DFT results

compound	symmetry	case	method	remark	result
Zn5Au2Ca	Immm, no. 71	(100)-oriented surface, 9.5-Å-thick slab	HISS	doubtful: it includes the strain energy of another functional's geometry	γ_surf 0.91 J/m²
Sn2TaS3Se3	P3m1, no. 156	substitutional Br on the Se site (site 1 of 3), doped with 8.33% bromine	r2SCAN+D3(BJ)	-	density of states within about 0.4 eV of the Fermi energy 0.330 states/eV per atom
Zn3Cd2SSe4	C2, no. 5	(100)-oriented surface, 13.7-Å-thick slab	HSE06	-	calculated bandgap 1.78 eV
tricobalt boride (Co3B)	Pnma, no. 62	(100)-oriented surface, 5.1-Å-thick slab	PBEsol	-	electron work function 4.84 eV
Sn3Pb3SeTe5	P2/m, no. 10	(110)-oriented surface, 11.6-Å-thick slab	PBEsol	-	γ_surf 0.40 J/m²
MgZnSSe	P63mc	(10-10) surface, 6.9 Å film	AM05	-	calculated bandgap 2.36 eV
BiScSb2S6	Cm, no. 8	-	rev-vdW-DF2	-	enthalpy of formation -0.73 eV per atom
Mn2SSe2	R-3m, no. 166	nanosheet, 1 layer thick	rVV10	-	cleaving energy 0.48 J/m²
SrCsTeF	P4/nmm, no. 129	-	HSE06	-	hole effective mass (harmonic mean over directions) 1.053 m0
CdZn5S5Se	P2, no. 3	-	Stillinger-Weber (force field)	-	polycrystalline shear modulus in the Voigt-Reuss-Hill approximation 33.80 GPa; VRH Young's modulus 88.96 GPa; highest zone-center phonon frequency of the computed cell 458.9 cm-1; mixing energy relative to Zn6S5Se and Cd6S5Se in the C222 structure 9.668 meV/atom; VRH Poisson's ratio 0.316; polycrystalline longitudinal sound velocity 5.335 km s⁻¹
pentatantalum trisilicide (Ta5Si3)	Fmmm, no. 69	substitutional Pb on the Ta site (11-fold site), substitution level 1/20	TM	doubtful: it includes the strain energy of another functional's geometry	substitutional energy 4.46 eV
lithium oxide (Li2O)	P42/mnm, no. 136	(001)-oriented surface, 18.4-Å-thick slab	r2SCAN+D4	-	ionization energy 5.14 eV
AlGaIn4Sb6	Pmm2, no. 25	substitutional Pb on the In site (site 2 of 4), substitution level 1/8	r²SCAN	-	density of states within about 0.4 eV of the Fermi energy 0.415 states/eV per atom
Pb4Cd2O4BrCl3	P1	-	LDA	-	electron band mass 0.44 m0
BaRhIrSn2	P4/nmm	Ag substituting for Rh, 25% Ag	r2SCAN+SOC	-	density of states within about 0.4 eV of the Fermi energy 0.646 states/eV per atom
platinum digermanide (PtGe2)	Fm-3m, no. 225	(110)-oriented surface, 10.6-Å-thick slab	optB88-vdW	-	electron work function 4.82 eV